Computed values

* ordered Zr0.5Ti0.5W2Mo3 [C2/m]: r2SCAN+SOC average volume per atom 16.1 Å³ per atom
* Ta6AlSi [Pm-3]: MACE-MPA-0 (machine-learned potential) formation enthalpy -0.27 eV/atom
* CaRuZn2 [P4/mmm]: PET-OMAD-S (machine-learned potential) average volume per atom 16.9 Å³ per atom
* BePbZn2S4 [I-42m]: AK13 mean high-frequency relative permittivity 5.481, orientationally averaged refractive index in the long-wavelength limit 2.341, optical birefringence (extraordinary minus ordinary) -0.201
* LiCu2Si [Fm-3m], under an applied pressure of 15 GPa: PET-OMAD-S (machine-learned potential) incompressibility 176 GPa
* Sr2N2H [C2/c]: HSE06 G_VRH 20.93 GPa, Young's modulus E in the Hill approximation 53.57 GPa, isotropic Poisson ratio (VRH) 0.280, longitudinal wave speed cL in a polycrystal 4.248 km s⁻¹, shear sound speed (polycrystalline) 2.350 km s⁻¹, Debye temperature from elastic wave velocities 298.0 K
* TiAu2Sn [P4/mmm]: PET-OMAD-S (machine-learned potential) elastic constant C44 47.22 GPa, isotropic Poisson ratio (VRH) 0.373, longitudinal wave speed cL in a polycrystal 3.645 km s⁻¹, shear sound speed (polycrystalline) 1.642 km s⁻¹, Debye temperature from elastic wave velocities 211.3 K
* Pb2BiI [R-3m]: PET-OMAD-S (machine-learned potential) G_VRH 11.50 GPa, Young's modulus E in the Hill approximation 30.61 GPa, elastic constant C11 48.69 GPa, elastic constant C12 20.21 GPa, elastic constant C13 25.60 GPa, elastic constant C33 33.46 GPa
* Y6InBiO2 [Fm-3m], uniaxial strain ε = -0.5% along [110]: PET-OMAD-S (machine-learned potential) lowest optical phonon frequency at Γ (imaginary shown as negative) 82.52 cm⁻¹
* AlGa3TiO8 [Cm]: PBEsol static εr 33.2
* SrHfAs2O8 [P-3m1]: AM05+U electron effective mass 0.51 m_0
* Ba2AuO2F [R-3m], with the lattice vectors of Ba2AgO2F: LDA calculated E_gap 2.36 eV
* MoAl [Cm]: HSE06 electronic density of states near the Fermi level (within about 0.2 eV) 0.521 states/eV per atom
* HfPtCuIn [F-43m]: PBEsol electronic density of states near the Fermi level (within about 0.2 eV) 0.372 states/eV per atom, Fermi velocity averaged over the Fermi surface 4.676 10⁵ m/s, G_VRH 39.52 GPa, Young's modulus E in the Hill approximation 109.8 GPa, elastic constant C11 181.7 GPa, elastic constant C12 156.2 GPa
* BiTeF [P63mc]: PBEsol (remark: without LO-TO splitting) maximum zone-center phonon frequency (no LO-TO splitting) 212 cm⁻¹
* Nb2SnSe6 [P-3m1]: r2SCAN+D3(BJ) average volume per atom 23.4 Å³ per atom
* VAl3 [Pm-3m], under an applied pressure of 12 GPa: r2SCAN (remark: without LO-TO splitting) maximum zone-center phonon frequency (no LO-TO splitting) 429 cm⁻¹
* ordered Ta0.4Nb0.6N [P-6m2]: mBEEF calculated E_gap 0.00 eV
* MgGeO3 [C2/m]: optB86b-vdW (remark: doubtful: it includes the strain energy of another functional's geometry) formation enthalpy -2.36 eV/atom [experimental value: MgGeO3 (phase not stated): formation enthalpy -1208.3 kJ/mol (298 K)]
* Hf4SiP [I422]: r2SCAN+D3(BJ) electronic density of states near the Fermi level (within about 0.2 eV) 0.304 states/eV per atom
* Au3AgZn2 [P4/mmm], with the lattice vectors of Au3AgCu2: PBEsol calculated E_gap 0.00 eV
* SrCa2TeO6 [R-3]: PBEsol (remark: without LO-TO splitting) maximum zone-center phonon frequency (no LO-TO splitting) 690 cm⁻¹
* ordered Cd0.5Hg0.5Se0.25S0.25Te0.5 [Pm]: Stillinger-Weber (force field) incompressibility 49 GPa
* Nb4Mo3Pt [Pmmm]: PBEsol lowest optical phonon frequency at Γ (imaginary shown as negative) 92.10 cm⁻¹
* Cu2Te2S [C2/m], with the lattice vectors of Ag2Te2S: optB86b-vdW (remark: doubtful: a control may not isolate what it is meant to, or may not be quite as described) electronic density of states near the Fermi level (within about 0.2 eV) 0.585 states/eV per atom
* BaMgPd2Cd2 [P-3m1]: r2SCAN-L formation enthalpy -0.45 eV/atom
* hexagonal WSi2 [P6222], -1% biaxial strain in the (10-10) plane: LMBJ calculated E_gap 0.00 eV [experimental value: WSi2 (hexagonal, P6222): band gap 0.4 eV (film, thermal gap from intrinsic region above 800 K, metastable phase, sheet resistivity vs temperature)]
* MgRh2Ga [Fm-3m]: HSE06 calculated E_gap 0.00 eV
* Au6BSn2 [Fm-3m]: PBEsol lowest optical phonon frequency at Γ (imaginary shown as negative) 30.16 cm⁻¹
* ordered Li0.5Na0.5NbO3 [Pmm2]: PBEsol incompressibility 130 GPa
* SiP [C2/m], uniaxial strain ε = -1.5% along [010]: r2SCAN+D3(BJ) longest P–X distance (X = first-shell neighbor) 2.291 angstrom, mean lateral strain ε_lat 0.428 %
* Cs2GeP2 [Ibam]: r2SCAN lowest optical phonon frequency at Γ (imaginary shown as negative) 39.27 cm⁻¹, mean high-frequency relative permittivity 5.287, orientationally averaged refractive index in the long-wavelength limit 2.299